Calculated properties

When InW<sub>2</sub>O<sub>6</sub> (space group Fm-3m) is calculated with r2SCAN+rVV10, for the best-conducting or the mean polarisation, the energy of the lowest plasmon for the best-conducting or the mean polarisation is 2.45 eV. In the lab, NaTaO3 (orthorhombic, Pnma) shows a band gap of 4.1 eV (direct). When NaTaO3 (space group R3c) is calculated with r2SCAN, the calculated least direct gap is 3.42 eV. We ran r2SCAN+U on WO2F (space group C2/c) and found that its free path beyond which half of the heat is carried at 300 K by the Boltzmann equation in r2SCAN+U is 11.4 nm, its share of the heat-carrying phonons' scattering that is by four-phonon collisions at 300 K by the Boltzmann equation in r2SCAN+U is 13.5 % and its rise in the lattice thermal conductivity in r2SCAN+U at 300 K with one isotope of each element is 0.2 %. When Zr6TaN8 (space group Fm-3m) is calculated with linear response in r2SCAN, the electron-phonon coupling λ is 0.72.